In on Hf's site next to Lu on Hf's site in monoclinic HfO2 (P21/c) (net spin 1 μB at charge -1 and 0 μB at charge -2, in a metastable form at charge -2) was studied in DD-r2SCAN (remark: one charge is never the lowest (negative U); the pair isn't bound at some charges), where its (2−/−) thermodynamic transition level above the valence band edge equals 1.48 eV and its (2−/−) thermodynamic transition level below the conduction band edge equals 5.10 eV.

The point defect Hf$_{\mathrm{Mg}}$ in ordered Mg$_{0.5}$Zn$_{0.5}$Se (#115) (alloy with an ordered atomic arrangement) was studied in HSE (remark: spin-orbit coupling matters here, and is left out; less sure for a partly filled d or f shell; the host's gap may be too narrow), where its (+/2+) thermodynamic transition level above the valence band edge equals 1.94 eV, its (+/2+) thermodynamic transition level below the conduction band edge equals 1.00 eV, its (0/+) thermodynamic transition level above the valence band edge equals 2.84 eV and its (0/+) thermodynamic transition level below the conduction band edge equals 0.10 eV.

The point defect Ge$_{\mathrm{P}}$ in zincblende GaP (net spin moment: 1 μB for charge 0, 0 μB for charge -1) was studied in DD-r2SCAN, where its (−/0) thermodynamic transition level above the valence band edge equals 0.32 eV and its (−/0) thermodynamic transition level below the conduction band edge equals 2.04 eV. Experimentally, GaP (F-43m) has a defect level above the valence band of 0.265 eV (for Ge, acceptor). Experimentally, GaP (zincblende, F-43m) has a defect level above the valence band of 0.265 eV (for Ge, acceptor, P site).

Within HISS, Nb on Cd's site in zinc-blende CdTe (F-43m) (net spin 1 μB at charge +2 and 2 μB at charge +1) (remark: this method missed its lab check) is found to have a (+/2+) thermodynamic transition level above the valence band edge of 0.00 eV and a (+/2+) thermodynamic transition level below the conduction band edge of 1.85 eV.

The point defect Mo$_{\mathrm{Ga}}$ in monoclinic Ga$_2$O$_3$ (Ga site with 4 O ligands, mean bond length 1.84 Å, net spin moment 0 μB when the charge is +3 and 1 μB when it is +2, metastable geometry at charge +2) was studied in DD-r2SCAN, where its (2+/3+) thermodynamic transition level above the valence band edge equals 2.25 eV and its (2+/3+) thermodynamic transition level below the conduction band edge equals 3.29 eV.

Within DD-RSH-CAM, the point defect Cd$_{\mathrm{Al}}$ in ordered AlSb$_{0.5}$As$_{0.5}$ (#115) (alloy with an ordered atomic arrangement) (remark: spin-orbit coupling matters here, and is left out; not converged with the cell's size; may be too deep; a less sure level; this method missed its lab check) is found to have a (−/0) thermodynamic transition level above the valence band edge of 0.47 eV and a (−/0) thermodynamic transition level below the conduction band edge of 0.96 eV.

Interstitial W in GaAlSb2 (P-4m2) (an ordered alloy) was studied in HSE (remark: a lower state may be missing; spin-orbit coupling matters here, and is left out; less sure for a partly filled d or f shell; a charge may not be stable; this method missed its lab check), where its (+/2+) thermodynamic transition level above the valence band edge equals 0.11 eV and its (+/2+) thermodynamic transition level below the conduction band edge equals 0.98 eV.

Within HSE, the (Ga$_{\mathrm{Si}}$ + H$_{\mathrm{i}}$) complex in quartz (SiO$_2$) (#154) (ground-state structure at each charge state q) (remark: the pair may not be bound; not checked against measurements) is found to have a (2−/0) thermodynamic transition level above the valence band edge of 6.49 eV, a pressure coefficient of the energy separation from the VBM up to the (0/-2) level of 34 meV/GPa and a pressure derivative of the (0/-2) level depth below the conduction-band minimum of 71 meV/GPa.

Within HISS, Na on Ca's site in CaF2 (Fm-3m) (net spin 1 μB at charge 0 and 0 μB at charge -1) (remark: this method missed its lab check) is found to have a (−/0) thermodynamic transition level above the valence band edge of 1.73 eV and a (−/0) thermodynamic transition level below the conduction band edge of 8.87 eV.

Within dielectric-dependent range-separated hybrid r2SCAN, substitutional defect (NH$_2$)_Te in an unsupported 2H-MoTe$_2$ monolayer (remark: the defect holds the carrier little better than the perfect sheet does; the same atoms are lower as another defect; such values missed their lab check) is found to have a (2−/−) thermodynamic transition level above the valence band edge of 2.13 eV, a (2−/−) thermodynamic transition level below the conduction band edge of -0.23 eV and an absolute (-1/-2) transition level (vacuum level = 0) of -3.27 eV.

Within HSE, Mg on C's site next to N on C's site in C (Fd-3m) (in its lowest form at each charge) is found to have a (−/0) thermodynamic transition level above the valence band edge of 2.14 eV, a pressure coefficient of the energy separation from the VBM up to the (0/-1) level of 1 meV/GPa and a pressure derivative of the (0/-1) level depth below the conduction-band minimum of 4 meV/GPa.

Na on Ti's site in cubic SrTiO3 (Pm-3m) was studied in DD-RSH-CAM, where its (3−/+) thermodynamic transition level above the valence band edge equals 1.45 eV and its (3−/+) thermodynamic transition level below the conduction band edge equals 2.81 eV.